First-principles data

We ran SCAN on YScC (P2/m) (remark: doubtful: it includes the strain energy of another functional's geometry) and found that its ΔH_mix relative to Y2C (R-3m) and Sc2C (R-3m) is 21.94 meV per atom.
We ran PET-MAD-S 1.6 (machine-learned potential) on C2 Sc3 Y1 (R-3m, #166) and found that its ΔH_mix relative to Y2C (R-3m) and Sc2C (R-3m) is 13.01 meV per atom.